Computed values

* a free-standing (-101) film of 8 cation layers cut from monoclinic (P21/c) HfO2, with 3 × (O replaced by NH) on each face per 35 Å² cell: PBEsol on r2SCAN+rVV10 geometries (remark: not checked against measurements; sensitive to the arrangement of H) magnitude of the vacuum-level step across the film 0.01 eV
* unsupported 6-cation-layer Hf$_{0.5}$Zr$_{0.5}$O$_2$ (110) slab cleaved from the tetragonal P42/nmc phase, indexing cell: 3.6 × 3.6 × 5.2 Å, cation order: alternating Hf/Zr planes, H$_2$O coverage: 2 per 26 Å² cell on each face: HSE06 on r2SCAN+rVV10 geometries (remark: not checked against measurements; it may have no barrier to the lower form; sensitive to the arrangement of H; only metastable) magnitude of the vacuum-level step across the film 0.01 eV, ionisation energy change ΔIE from the bare film (bulk band-edge reference, two-face average) -2.15 eV
* unsupported 6-cation-layer ZrO$_2$ (001) slab cleaved from the tetragonal P42/nmc phase, 1 adsorbed NH$_3$ per face per 26 Å² surface unit cell, indices based on a 3.6 × 3.6 × 5.2 Å unit cell: r2SCAN on r2SCAN+rVV10 geometries (remark: not checked against measurements; the film left that phase as it relaxed, and what it became depends on the search; sensitive to the arrangement of H) magnitude of the vacuum-level step across the film 0.04 eV